DFT results

Formula  Symmetry  System  Theory  Remark  Result  measured
Ba2TaSnO6  P4/mmm  Bi_Ta defect, 1 in 4  AM05  doubtful: it includes the strain energy of another functional's geometry  substitution energy 4.20 eV  -
AuAg3  Cmmm  neutral N_i defect, 32-atom cell  AM05  doubtful  mean density of states in a window of roughly ±0.4 eV centred on E_F 0.292 states/eV per atom  -
ordered Hg0.25Cd0.5Zn0.25O  P3m1  -  SevenNet-0 (machine-learned potential)  -  E_f -0.90 eV/atom  -
ZrTe2  P-3m1  two-dimensional structure, 3 layers  DFT (LDA)  -  WF 5.11 eV  -
hexagonal close-packed Rh  -  -  DFT-PBEsol  -  a 2.696 Å; c 4.344 Å; mass density 12.50 g/cc; mean distance to the closest neighbouring atom 2.672 Å; shortest interatomic distance d_min 2.672 Å  Rh (cubic, Fm-3m): density 12.4 g/cm³
Sn2GeSe6  C2/m  -  revTPSS  doubtful: the gap is so narrow that the bands may be crossed or inverted  calculated bandgap 0.06 eV  -
Pd4ZrSi  P-6  -  PET-OMAD-S (machine-learned potential)  -  G_H 37.96 GPa; polycrystalline Young's modulus (Hill) 106.2 GPa; elastic stiffness coefficient c11 240.3 GPa; elastic stiffness coefficient c12 166.6 GPa; elastic stiffness coefficient c13 151.5 GPa; elastic stiffness coefficient c33 180.2 GPa  -
(001) In surface  I4/mmm  11.3 Å film  DFT-PBEsol  -  specific surface energy 0.50 J/m2  In (I4/mmm): mean surface energy 0.674 J/m² (high temperature, near melting point)
(100) NbWO4 surface  Cmmm  3.5 Å film  DFT (LDA)  doubtful: it includes the strain energy of another functional's geometry  specific surface energy 1.80 J/m2  -
(110) zinc-blende Si0.5Ge0.5 surface  -  9.8 Å film, hydrogen-capped  PBE0@PBE  -  calculated bandgap 2.32 eV  Si0.5Ge0.5 (alloy, amorphous): optical gap 1.43 eV (film, hydrogenated a-Si,Ge:H, about 50 at.% Ge, magnetron sputtered, Tauc plot)
(11-20) w-BN surface  P63mc  5.1 Å film  DFT-r2SCAN  -  ionization energy 6.84 eV  -
C15 ScIr2  Fd-3m  -  DFT-r2SCAN  -  mean density of states in a window of roughly ±0.4 eV centred on E_F 0.725 states/eV per atom  -
Cs2SnBrClI4  I4mm  -  DFT-r2SCAN  -  cell volume per atom 42.7 Å³ per atom  -
GaAl2As3  P3m1  under +1% of biaxial strain in the (0001) plane ({111} on the underlying cubic axes)  DFT-PBEsol  -  a 4.050 Å; c 9.766 Å  -
GaAlNP  Pmm2  neutral Al vacancy, 32-atom cell, from the pure elements  PET-OMat-S (machine-learned potential)  -  formation energy 3.87 eV  -
Pt2Mo-type VNi2  -  neutral Vac_Ni defect, 27-atom cell, Ni-rich  DFT-r2SCAN  -  formation energy 2.12 eV  -
cubic Mo4GaS8  -  -  r²SCAN+D3(BJ)-ATM  doubtful  mean density of states in a window of roughly ±0.4 eV centred on E_F 0.341 states/eV per atom; degree of spin polarisation around E_F -41.51 %  -
Ti2GeO6  C2  -  MACE-MPA-0 (machine-learned potential)  doubtful: the cell and its end members may not have kept one structure  mixing enthalpy with respect to P3221 TiO2 and P3221 GeO2 -7.790 meV/atom  -
(10-10) LiAg surface  R-3m  6.8 Å film  DFT-PBE  -  calculated bandgap 0.00 eV  -
(11-20) ZnGeN2 surface  R3m  8.1 Å film  DFT-PBE  -  specific surface energy 1.09 J/m2  -
Co2PtPdSi4  Pm  Au_Co defect (next to 2 Co, 2 Pt and 6 Si), 1 in 8  DFT-PBEsol  -  substitution energy 1.71 eV  -
Ru2CoNi3Al6  Cmmm  -  SevenNet-l3i5 (machine-learned potential)  -  bulk modulus B_0 193 GPa  -
1T-HfS2  P-3m1  sheet, 1 layer  DFT-r2SCAN  -  m_h* (harmonic average over directions) 0.266 mₑ  -
(010) Cs4PdNiSb4 surface  C2/m  7.6 Å film  DFT-PBEsol  doubtful: the cells may differ in a second way, such as a distortion that only some of them made, so their differences needn't come from the stated change  electron affinity 1.74 eV  -
Ca3AsSb  Pm-3m  -  HSE06+D3(BJ)  -  calculated bandgap 1.07 eV  -
ordered Zn0.25Cd0.75Te  Pm-3m  -  PBE+D3(BJ)  doubtful: it includes the strain energy of another functional's geometry  E_f -0.22 eV/atom  -
WSeTe  -  Nb_W defect in a sheet, 1 in 12  DFT-PBEsol  -  a 3.392 Å; thickness t measured between outermost atomic centres 3.523 Å; average nearest-neighbor distance at the 6-coordinate dopant site 2.663 Å; relative change in area per atom 0.601 %  -
zinc-blende AlP  F-43m  neutral P vacancy, 54-atom cell, P-rich  PET-OMat-S (machine-learned potential)  -  formation energy 3.84 eV  -
Al6As5P  P31m  (10-10) surface, 18.1 Å film  DFT-HSE06  -  calculated bandgap 2.20 eV  -
MoGeSi  I4mm  W_Mo defect, 20% W  rSCAN  -  mean density of states in a window of roughly ±0.4 eV centred on E_F 0.151 states/eV per atom  -
In5GaSbAs5  Cm  -  DFT-r2SCAN  -  mean interatomic distance between arsenic and its 4 nearest neighbouring atoms 2.622 Å; mean interatomic distance between antimony and its 4 nearest neighbouring atoms 2.787 Å  -
Cd4Hg2SeSTe4  C2  -  Stillinger-Weber (force field)  -  cell volume per atom 31.3 Å³ per atom  -